First-principles data

We ran HSE06 on a Pt_i center in cristobalite-like germanium diselenide [I-42d] and found that its minimum Pt–Se interatomic distance in charge state +2 is 2.44 Å, its minimum Pt–Se interatomic distance in charge state +1 is 2.47 Å, its minimum Pt–Se interatomic distance in charge state 0 is 2.38 Å and its minimum Pt–Ge interatomic distance in charge state -2 is 2.40 Å.